formula	space group	system	theory	remark	computed band gap [eV]
K2AgSbO4	I-4	+2% biaxial strain in the (001) plane	r2SCAN meta-GGA	-	1.28
In3BP4	R3m	-	HISS	-	0.76
La2GaAl2Ge	P-6m2	+1% biaxial strain in the (0001) plane	HISS+SOC	-	0.00
SrCa5O6	C2/m	-1.5% biaxial strain in the (001) plane	HSE06 hybrid DFT	-	5.16
TiZr2S3Se3	P3m1	-	SCAN	-	0.48
ZrW2N3	Cm	-	HSE06 hybrid DFT	-	0.00
In2CoNiSb2	R3m	+1% biaxial strain in the (10-10) plane	PBEsol+DMFT	-	0.00
Cs5K3S2Se2	Cm	-1.2% uniaxial strain along [100]	r2SCAN meta-GGA	-	2.28
In2Ga2As3Sb	P3m1	+0.5% biaxial strain in the (0001) plane	r2SCAN meta-GGA	-	0.00
BaPdS2O6	C2/c	on the lattice of BaPdSe2O6	DFT (PBEsol)	-	1.10
Mn4PtNi	Cmmm	-	r2SCAN meta-GGA	doubtful: it relaxed to a cell whose proportions differ from the given one's by over 8%	0.00
CaGaAlSe4	Cmcm	-	DD-r2SCANH	-	2.53
CaIn2Si2	C2/m	-	r2SCAN meta-GGA	-	0.00
Ga5Al3P8	R3m	-	DD-RSH-CAM	-	2.17
WMoIrRh	Pmmm	-	r2SCAN meta-GGA	-	0.00
W3Fe5	P4/mmm	at 4.5 GPa	HSE06 hybrid DFT	-	0.00
marcasite FeS2	Pnnm	-	WC	-	0.89
D022 TaNi3	-	+1.2% biaxial strain in the (100) plane	HSE06 hybrid DFT	-	0.00
SrCuAgTe2	I-4m2	-	r2SCAN0	-	2.13
Ba2Nb2O7	C2/m	-3% uniaxial strain along [010]	evGW0@r2SCAN	-	5.93
anti-NiAs-type MoH	-	-	r2SCAN meta-GGA	-	0.00
Sn3SeTe2	P-3m1	on the lattice of Pb3SeTe2	WC	-	0.00
Mg3Pd4Al2	P-3m1	-	BEEF-vdW	-	0.00
CoSiSO2	Pmc2_1	at 4 GPa	HSE06 hybrid DFT	-	2.80